Calculated properties

Compound, Space group, System, Method, Remark, Result, measured
La6ThO10(O2), P2/m, -, r²SCAN, -, calculated least direct gap 3.51 eV, -
BeCaF₄, I4₁/a, -, r²SCAN+rVV10, -, calculated band gap 9.06 eV, -
BaLa4Cu5O13, P4/m, -, r²SCAN, -, formation energy -2.29 eV per atom, -
Ba2(PO4)I, Pbcm, -, evGW0, -, calculated band gap 6.75 eV, -
ScMg3, P-3m1, interstitial H, r²SCAN, -, binding energy of one added H atom 1.03 eV; volume that one added H atom takes up 3.6 Å³; change of the cell's net moment with one H atom added -1.03 μB, -
As₂W, C2/m, -, PBEsol, -, formation energy -0.12 eV per atom, -
NiTh, Pnma, -, r²SCAN+rVV10, -, formation energy -0.38 eV per atom, -
IrPTe, Pbca, -, HSE06+D3, -, calculated least direct gap 1.79 eV; density 10.76 g/cm³; energy above competing phases -59 meV/atom, -
F₂STh, Pmmn, -, r²SCAN, -, density 7.71 g/cm³; energy above competing phases -25 meV/atom; cohesive energy 6.33 eV/atom, -
F₂OTl₄, I4̄2m, -, vdW-DF-cx, -, exfoliation energy 19.1 meV/Å², -
Ca2AgSi2, Cmcm, (010) surface, r²SCAN, -, surface energy 0.53 J/m², -
AlCaGeH, R3̄m, -, HSE06, -, calculated least direct gap 1.14 eV, -
As₂CaZn₂, P3̄m1, -, r²SCAN+rVV10, -, formation energy -0.80 eV per atom, -
BaIr₂, Fd3̄m, -, r²SCAN, -, density 14.19 g/cm³; cohesive energy 5.55 eV/atom; states at Fermi level 0.69 per eV per atom, -
"monovacancy in the polar HfO₂ polymorph (3-fold coordinated site, Δμ(O) = −2 eV)", -, -, "r²SCAN (Freysoldt)", Fermi level 2 eV below the conduction edge, formation energy 4.43 eV, -
half-Heusler MnNiSb, F4̄3m, -, r²SCAN, -, calculated band gap 0.00 eV, "band gap = 0 eV (C1_b half-Heusler, metallic, no gap)"